DD-PBE0 on HSE06 geometries gives B on N's site in h-BN (P63/mmc) (at the measured lattice, charge -1, spin 1/2, about C3v symmetry, nucleus: B with 3 N at 1.45 Å, 2.87 Å from the atom with the most spin) a ¹¹B Fermi contact term A_iso of -1.65 MHz, an A_dip(¹¹B) (A∥ = A_iso + 2A_dip) of 0.82 MHz, a CQ(¹¹B) of 3.76 MHz and a spin density integrated over the atom's Voronoi cell of 0.020 electrons.